Computed values

thermal ALD of Ir on Ir(111) from Ir(C2H4)2(acac), then O2, then CH3OH, doses: 10 Pa for 2 s then 100 Pa for 10 s then 100 Pa for 10 s, with 5 s purges, acac: acetylacetonate / a mean-field microkinetic model on rev-vdW-DF2 (worse than guessing on published processes) (remark: this model missed its lab check; depends on steps whose barriers are unknown; the model has no sink for the precursor's carbon, so any that stays limits growth; etching; that may be false, as this functional puts deposition too far uphill; the outcome rests on a by-product's vapour pressure, which is very unsure; etching may be this functional's error) / net Ir growth per cycle (400 °C): -6.2 atoms/nm²
thermal ALD of IrSi on Si-terminated IrSi(011) (axes b < a < c) from Ir(acac)3, then SiCl4, then H2, doses: 10 Pa for 2 s then 100 Pa for 10 s then 100 Pa for 10 s, with 5 s purges, acac: acetylacetonate / a mean-field microkinetic model on rev-vdW-DF2 (worse than guessing on published processes) (remark: this model missed its lab check; growth from the precursor alone may be false; the model has no sink for the precursor's carbon, so any that stays limits growth; unlimited, CVD-like growth from an endless supply of gas, off the film's composition, with solid C favoured) / net Ir growth per cycle (300 °C): 4.0 atoms/nm² / net Si growth per cycle (300 °C): 0.31 atoms/nm²